DFT results

Within DFT-r2SCAN, an In atom (neighbours O at 2.08, 2.10, 2.11, 2.13 and 2.32 Å; nearest metal Ga at 3.14 Å; 3.81 Å from the defect) at an O vacancy (charge +1; the missing O was bonded to 1 In, 1 Ga and 2 Zn; nearest metals Ga at 1.6 Å, In at 2.1 Å, Zn at 2.5 Å, Zn at 2.5 Å and Zn at 3.7 Å) in amorphous InGaZnO4 (cooled at 3 K/ps) (remark: not checked against measurements; a learned potential made the glass; this method's Ga and In couplings were 30 to 70% too small in two measured radicals; the isotropic part lacks core polarization; this form is never the stable one in HSE06) is found to have a ¹¹⁵In isotropic hyperfine coupling constant of 126 MHz, a ¹¹⁵In A-tensor principal value (smallest by absolute value) of 125 MHz, a second-strongest principal hyperfine coupling to the indium-115 nucleus of 125 MHz and a ¹¹⁵In hyperfine coupling tensor principal component (largest in magnitude) of 129 MHz. An In atom (neighbours O at 2.06, 2.13, 2.20, 2.26 and 2.33 Å; nearest metal Zn at 3.05 Å; 2.18 Å from the defect) with the most spin in its sphere at an O vacancy (charge +1; the missing O was bonded to 4 In; nearest metals In at 2.2 Å, In at 2.3 Å, In at 2.4 Å, In at 2.5 Å and In at 3.2 Å) in amorphous In-Ga-Zn oxide (In:Ga:Zn = 4:2:3) was studied in LAK on r2SCAN geometries (remark: not checked against measurements; a learned potential made the glass; it may ionize in a larger cell; the isotropic part lacks core polarization; this form is never the stable one in HSE06), where its ¹¹⁵In isotropic hyperfine coupling constant equals 1167 MHz, its ¹¹⁵In A-tensor principal value (smallest by absolute value) equals 1140 MHz, its second-strongest principal hyperfine coupling to the indium-115 nucleus equals 1140 MHz and its ¹¹⁵In hyperfine coupling tensor principal component (largest in magnitude) equals 1223 MHz. Within HSE06 on r2SCAN geometries, an In atom (neighbours O at 2.06, 2.07, 2.13, 2.24 and 2.26 Å; nearest metal Zn at 3.00 Å; 4.82 Å from the defect) at an O vacancy (charge +1; the missing O was bonded to 2 In and 2 Zn; nearest metals In at 2.0 Å, Zn at 2.0 Å, In at 2.5 Å, Zn at 2.7 Å and Zn at 3.1 Å) in amorphous In-Ga-Zn-O (In:Ga:Zn = 5:1:6) (remark: not checked against measurements; a learned potential made the glass; it may ionize in a larger cell; this method's Ga and In couplings were 30 to 70% too small in two measured radicals; the isotropic part lacks core polarization; this form is never the stable one in HSE06) is found to have a ¹¹⁵In isotropic hyperfine coupling constant of 175 MHz, a ¹¹⁵In A-tensor principal value (smallest by absolute value) of 172 MHz, a second-strongest principal hyperfine coupling to the indium-115 nucleus of 173 MHz and a ¹¹⁵In hyperfine coupling tensor principal component (largest in magnitude) of 180 MHz. An In atom (neighbours O at 2.06, 2.11, 2.14, 2.16 and 2.20 Å; nearest metal In at 3.20 Å; 4.74 Å from the defect) at an O vacancy (charge +1; the missing O was bonded to 3 In and 1 Ga; nearest metals In at 1.9 Å, Ga at 2.0 Å, In at 2.7 Å, In at 2.7 Å and In at 3.6 Å) in amorphous In-Ga-Zn-O (In:Ga:Zn = 3:1:1) was studied in LAK on r2SCAN geometries (remark: not checked against measurements; a learned potential made the glass; the isotropic part lacks core polarization; this form is never the stable one in HSE06), where its ¹¹⁵In isotropic hyperfine coupling constant equals 74.2 MHz, its ¹¹⁵In A-tensor principal value (smallest by absolute value) equals 71.5 MHz, its second-strongest principal hyperfine coupling to the indium-115 nucleus equals 72.1 MHz and its ¹¹⁵In hyperfine coupling tensor principal component (largest in magnitude) equals 79.0 MHz. The metal with the most spin at an O vacancy (charge +1) in amorphous In-Ga-Zn-O (In:Ga:Zn = 1:2:1) was studied in DFT-r2SCAN (remark: not checked against measurements; a learned potential made the glass; this method's Ga and In couplings were 30 to 70% too small in two measured radicals; the isotropic part lacks core polarization; such forms are almost never the stable ones; some sites may ionize in a larger cell), where its isotropic ¹¹⁵In hyperfine coupling (mean over 8 sites where that is In) equals 4488 MHz, its lowest ¹¹⁵In Fermi contact hyperfine coupling over 8 sites where the metal in question is In equals 1451 MHz, its highest ¹¹⁵In Fermi contact hyperfine coupling over 8 sites where the metal in question is In equals 6941 MHz and its scatter (1σ) of the isotropic ¹¹⁵In hyperfine coupling (over 8 sites where that is In) equals 1778 MHz. An In atom (neighbours O at 2.06, 2.11, 2.14, 2.17 and 2.30 Å; nearest metal Ga at 2.92 Å; 2.34 Å from the defect) at an O vacancy (charge +1; the missing O was bonded to 3 In and 1 Ga; nearest metals Ga at 2.1 Å, In at 2.1 Å, In at 2.3 Å, In at 2.5 Å and Ga at 3.3 Å) in indium gallium oxide (amorphous, 1 In per 1 Ga) was studied in LAK on r2SCAN geometries (remark: not checked against measurements; a learned potential made the glass; the isotropic part lacks core polarization; this form is never the stable one in HSE06), where its ¹¹⁵In isotropic hyperfine coupling constant equals 266 MHz, its ¹¹⁵In A-tensor principal value (smallest by absolute value) equals 252 MHz, its second-strongest principal hyperfine coupling to the indium-115 nucleus equals 254 MHz and its ¹¹⁵In hyperfine coupling tensor principal component (largest in magnitude) equals 292 MHz. Within HSE06 on r2SCAN geometries, an In atom (neighbours O at 2.01, 2.10, 2.21, 2.23 and 2.28 Å; nearest metal Zn at 3.01 Å; 2.24 Å from the defect) at an O vacancy (charge +1; the missing O was bonded to 1 In, 1 Ga and 2 Zn; nearest metals Zn at 1.9 Å, Zn at 1.9 Å, In at 2.2 Å, Ga at 2.9 Å and Ga at 3.6 Å) in amorphous In-Ga-Zn-O (In:Ga:Zn = 1:1:2) (remark: not checked against measurements; a learned potential made the glass; it may ionize in a larger cell; this method's Ga and In couplings were 30 to 70% too small in two measured radicals; the isotropic part lacks core polarization; this form is never the stable one in HSE06) is found to have a ¹¹⁵In isotropic hyperfine coupling constant of 208 MHz, a ¹¹⁵In A-tensor principal value (smallest by absolute value) of 186 MHz, a second-strongest principal hyperfine coupling to the indium-115 nucleus of 192 MHz and a ¹¹⁵In hyperfine coupling tensor principal component (largest in magnitude) of 247 MHz. Within LAK on r2SCAN geometries, an In atom (neighbours O at 2.13, 2.13, 2.14, 2.27 and 2.29 Å; nearest metal In at 2.98 Å; 2.21 Å from the defect) at an O vacancy (charge +1; the missing O was bonded to 2 In and 2 Zn; nearest metals In at 2.0 Å, Zn at 2.1 Å, In at 2.2 Å, Zn at 2.9 Å and Zn at 3.5 Å) in indium zinc oxide (amorphous, 1 In per 2 Zn) (remark: not checked against measurements; a learned potential made the glass; it may ionize in a larger cell; the isotropic part lacks core polarization; this form is never the stable one in HSE06) is found to have a ¹¹⁵In isotropic hyperfine coupling constant of 858 MHz, a ¹¹⁵In A-tensor principal value (smallest by absolute value) of 826 MHz, a second-strongest principal hyperfine coupling to the indium-115 nucleus of 827 MHz and a ¹¹⁵In hyperfine coupling tensor principal component (largest in magnitude) of 920 MHz. Within DFT-r2SCAN, an In atom (neighbours O at 2.11, 2.12, 2.17, 2.20, 2.23 and 2.48 Å; nearest metal Ga at 3.01 Å; 5.54 Å from the defect) at an O vacancy (charge +1; the missing O was bonded to 2 Ga and 1 Zn; nearest metals Ga at 1.7 Å, Zn at 2.9 Å, Ga at 3.0 Å, Ga at 3.1 Å and Ga at 3.3 Å) in amorphous In-Ga-Zn-O (In:Ga:Zn = 1:3:2) (remark: not checked against measurements; a learned potential made the glass; this method's Ga and In couplings were 30 to 70% too small in two measured radicals; the isotropic part lacks core polarization; this form is never the stable one in HSE06) is found to have a ¹¹⁵In isotropic hyperfine coupling constant of 63.2 MHz, a ¹¹⁵In A-tensor principal value (smallest by absolute value) of 61.8 MHz, a second-strongest principal hyperfine coupling to the indium-115 nucleus of 61.8 MHz and a ¹¹⁵In hyperfine coupling tensor principal component (largest in magnitude) of 66.0 MHz. Within LAK on r2SCAN geometries, an In atom (neighbours O at 2.12, 2.18, 2.21 and 2.21 Å; H at 1.80 Å; nearest metal In at 3.26 Å; 1.8 Å from the defect) at an O vacancy holding one H (charge 0; as H on metal; the missing O was bonded to 3 In; nearest metals In at 2.1 Å, In at 2.5 Å, In at 2.5 Å, In at 3.3 Å and In at 3.6 Å) in In<sub>2</sub>O<sub>3</sub> (amorphous) (remark: not checked against measurements; a learned potential made the glass; it may ionize in a larger cell; the isotropic part lacks core polarization; this form is never the stable one in HSE06) is found to have a ¹¹⁵In isotropic hyperfine coupling constant of 412 MHz, a ¹¹⁵In A-tensor principal value (smallest by absolute value) of 394 MHz, a second-strongest principal hyperfine coupling to the indium-115 nucleus of 394 MHz and a ¹¹⁵In hyperfine coupling tensor principal component (largest in magnitude) of 447 MHz. Within HSE06 on r2SCAN geometries, an In atom (neighbours O at 2.10, 2.12, 2.13 and 2.20 Å; nearest metal Ga at 3.13 Å; 2.39 Å from the defect) at an O vacancy (charge +1; the missing O was bonded to 2 In and 1 Ga; nearest metals Ga at 2.0 Å, In at 2.3 Å, In at 2.4 Å, Ga at 2.9 Å and In at 3.5 Å) in indium gallium oxide (amorphous, 3 In per 1 Ga) (remark: not checked against measurements; a learned potential made the glass; it may ionize in a larger cell; this method's Ga and In couplings were 30 to 70% too small in two measured radicals; the isotropic part lacks core polarization; this form is never the stable one in HSE06) is found to have a ¹¹⁵In isotropic hyperfine coupling constant of 536 MHz, a ¹¹⁵In A-tensor principal value (smallest by absolute value) of 524 MHz, a second-strongest principal hyperfine coupling to the indium-115 nucleus of 526 MHz and a ¹¹⁵In hyperfine coupling tensor principal component (largest in magnitude) of 557 MHz. Within DFT-r2SCAN, an In atom (neighbours O at 2.08, 2.09, 2.13, 2.20, 2.25 and 2.55 Å; nearest metal Ga at 2.98 Å; 4.0 Å from the defect) at an O vacancy (charge +1; the missing O was bonded to 1 In and 3 Ga; nearest metals Ga at 2.1 Å, In at 2.1 Å, Ga at 2.2 Å, Ga at 2.4 Å and Ga at 3.2 Å) in indium gallium oxide (amorphous, 1 In per 2 Ga) (remark: not checked against measurements; a learned potential made the glass; it may ionize in a larger cell; this method's Ga and In couplings were 30 to 70% too small in two measured radicals; the isotropic part lacks core polarization; this form is never the stable one in HSE06) is found to have a ¹¹⁵In isotropic hyperfine coupling constant of 89.3 MHz, a ¹¹⁵In A-tensor principal value (smallest by absolute value) of 88.7 MHz, a second-strongest principal hyperfine coupling to the indium-115 nucleus of 88.8 MHz and a ¹¹⁵In hyperfine coupling tensor principal component (largest in magnitude) of 90.5 MHz. Within HSE06 on r2SCAN geometries, an In atom (neighbours O at 2.05, 2.21, 2.23, 2.23, 2.33 and 2.52 Å; nearest metal In at 3.11 Å; 6.82 Å from the defect) at an O vacancy holding one H (charge 0; as H on metal; the missing O was bonded to 3 In and 1 Zn; nearest metals Zn at 2.1 Å, In at 2.1 Å, In at 2.2 Å, In at 2.4 Å and In at 3.4 Å) in indium zinc oxide (amorphous, 5 In per 1 Zn) (remark: not checked against measurements; a learned potential made the glass; it may ionize in a larger cell; this method's Ga and In couplings were 30 to 70% too small in two measured radicals; the isotropic part lacks core polarization; this form is never the stable one in HSE06) is found to have a ¹¹⁵In isotropic hyperfine coupling constant of 67.1 MHz, a ¹¹⁵In A-tensor principal value (smallest by absolute value) of 64.7 MHz, a second-strongest principal hyperfine coupling to the indium-115 nucleus of 65.4 MHz and a ¹¹⁵In hyperfine coupling tensor principal component (largest in magnitude) of 71.2 MHz. Within LAK on r2SCAN geometries, an In atom (neighbours O at 2.03, 2.10, 2.30 and 2.44 Å; nearest metal In at 2.99 Å; 1.72 Å from the defect) with the most spin in its sphere at an O vacancy holding one H (charge 0; as H on metal; the missing O was bonded to 2 In, 1 Ga and 1 Zn; nearest metals In at 1.7 Å, In at 1.8 Å, Ga at 2.5 Å, Zn at 2.6 Å and Zn at 3.2 Å) in amorphous In-Ga-Zn oxide (In:Ga:Zn = 2:1:3) (remark: not checked against measurements; a learned potential made the glass; the isotropic part lacks core polarization; this form is never the stable one in HSE06) is found to have a ¹¹⁵In isotropic hyperfine coupling constant of 2171 MHz, a ¹¹⁵In A-tensor principal value (smallest by absolute value) of 2068 MHz, a second-strongest principal hyperfine coupling to the indium-115 nucleus of 2074 MHz and a ¹¹⁵In hyperfine coupling tensor principal component (largest in magnitude) of 2371 MHz. An In atom (neighbours O at 2.12, 2.14, 2.17, 2.24 and 2.45 Å; nearest metal Ga at 3.09 Å; 2.21 Å from the defect) with the most spin in its sphere at an O vacancy (charge +1; the missing O was bonded to 2 In and 2 Ga; nearest metals Ga at 2.1 Å, In at 2.2 Å, In at 2.2 Å, Ga at 2.6 Å and Ga at 3.1 Å) in amorphous In-Ga oxide (In:Ga = 1:5) was studied in DFT-r2SCAN (remark: not checked against measurements; a learned potential made the glass; this method's Ga and In couplings were 30 to 70% too small in two measured radicals; the isotropic part lacks core polarization; this form is never the stable one in HSE06), where its ¹¹⁵In isotropic hyperfine coupling constant equals 2028 MHz, its ¹¹⁵In A-tensor principal value (smallest by absolute value) equals 1988 MHz, its second-strongest principal hyperfine coupling to the indium-115 nucleus equals 1989 MHz and its ¹¹⁵In hyperfine coupling tensor principal component (largest in magnitude) equals 2106 MHz. Within LAK on r2SCAN geometries, an In atom (neighbours O at 2.03, 2.11, 2.14, 2.19 and 2.41 Å; nearest metal Ga at 3.18 Å; 4.86 Å from the defect) at an O vacancy (charge +1; the missing O was bonded to 2 Ga and 2 Zn; nearest metals Ga at 1.8 Å, Zn at 2.2 Å, Zn at 2.4 Å, Ga at 3.0 Å and Zn at 3.1 Å) in amorphous In-Ga-Zn-O (In:Ga:Zn = 1:3:6) (remark: not checked against measurements; a learned potential made the glass; it may ionize in a larger cell; the isotropic part lacks core polarization; this form is never the stable one in HSE06) is found to have a ¹¹⁵In isotropic hyperfine coupling constant of 141 MHz, a ¹¹⁵In A-tensor principal value (smallest by absolute value) of 138 MHz, a second-strongest principal hyperfine coupling to the indium-115 nucleus of 138 MHz and a ¹¹⁵In hyperfine coupling tensor principal component (largest in magnitude) of 145 MHz.